HSE06, as a correction to r²SCAN+rVV10 predicts that the (1 1 1) surface plane of cubic caesium aluminate (space group Fd-3m, no. 227) (remark: from the mean of two faces 1.7 eV apart; about 0.7 eV less on a face of like energy) has an ionization energy (HSE06) of 5.32 eV and a hybrid-functional (HSE06) electron affinity at the most stable facet of -0.90 eV.
HSE06, as a correction to r²SCAN+rVV10 predicts that the (110) surface of Y3CoO6 (space group Cmc21) has an ionization energy (HSE06) of 5.94 eV and a HSE06 electron affinity of 2.63 eV.
HSE06, as a correction to r²SCAN+rVV10 predicts that the (0 1 0) surface plane of monoclinic In₂Li₂SiSe₆ (space group Cc, no. 9) has an ionization energy (HSE06) of 6.79 eV and a HSE06 electron affinity of 4.35 eV.
HSE06, as a correction to r²SCAN predicts that the (0 0 1) surface plane of Ruddlesden-Popper distrontium titanate has an ionization energy (HSE06) of 4.74 eV and a HSE06 electron affinity of 1.22 eV.
HSE06, as a correction to r²SCAN+rVV10 predicts that the (01-12) surface plane of rhombohedral zinc silicofluoride (space group R-3, no. 148) (against: GaN) has an ionization energy (HSE06) of 11.84 eV and a HSE06 electron affinity of 3.22 eV.
HSE06, as a correction to r²SCAN+rVV10 predicts that the (100) surface of pyrite-type MgTe2 (space group Pa-3) has an ionization energy (HSE06) of 5.51 eV and a HSE06 electron affinity of 3.71 eV.
HSE06, as a correction to r²SCAN+rVV10 gives the (1 0 -2) surface plane of monoclinic Ta₃GdO₉ (space group P2₁/m, no. 11) an ionization energy (HSE06) of 8.67 eV and a hybrid-functional (HSE06) electron affinity at the most stable facet of 3.75 eV.
HSE06, as a correction to r²SCAN+rVV10 gives the (0 1 2) surface plane of monoclinic Pb₄(CO₃)Cl₆·H₂O (space group P2₁/m, no. 11) an ionization energy (HSE06) of 6.93 eV and a HSE06 electron affinity of 2.39 eV.
HSE06, as a correction to r²SCAN+U+rVV10 predicts that the (001) surface of Sr2NiMoO6 (space group I4/m) (remark: from the mean of two faces 1.9 eV apart) has an ionization energy (HSE06) of 5.96 eV and a HSE06 electron affinity of 2.55 eV.
HSE06, as a correction to r²SCAN predicts that the (0 0 1) surface plane of CaFe2O4-type strontium indium oxide has an ionization energy (HSE06) of 6.66 eV and a HSE06 electron affinity of 3.20 eV.
HSE06, as a correction to r²SCAN+rVV10 predicts that the (0 1 0) surface plane of orthorhombic AlLiK₂P₂ (space group Ibam, no. 72) has an ionization energy (HSE06) of 2.04 eV and a hybrid-functional (HSE06) electron affinity at the most stable facet of -0.64 eV.
HSE06, as a correction to r²SCAN+rVV10 gives the (1 1 0) surface plane of chalcopyrite silver aluminium telluride an ionization energy (HSE06) of 5.66 eV and a hybrid-functional (HSE06) electron affinity at the most stable facet of 3.54 eV.
HSE06, as a correction to r²SCAN+U gives the (0001) surface plane of trigonal NiCaTeO₆ (space group P312, no. 149) (against: GaAs) an ionization energy (HSE06) of 5.90 eV and a HSE06 electron affinity of 2.72 eV.
HSE06, as a correction to r²SCAN+rVV10 gives the (1 0 0) surface plane of monoclinic MoK₂F₅ (space group C2/c, no. 15) an ionization energy (HSE06) of 4.08 eV and a hybrid-functional (HSE06) electron affinity at the most stable facet of 0.09 eV.
HSE06, as a correction to r²SCAN+U+rVV10 predicts that the (1 1 0) surface plane of inverse trirutile Cr₂TeO₆ has an ionization energy (HSE06) of 8.21 eV and a hybrid-functional (HSE06) electron affinity at the most stable facet of 4.70 eV.
HSE06, as a correction to r²SCAN+rVV10 predicts that the (0001) surface plane of rhombohedral thallium bismuth ditelluride (space group R-3m, no. 166) has an ionization energy (HSE06) of 3.90 eV and a hybrid-functional (HSE06) electron affinity at the most stable facet of 3.38 eV.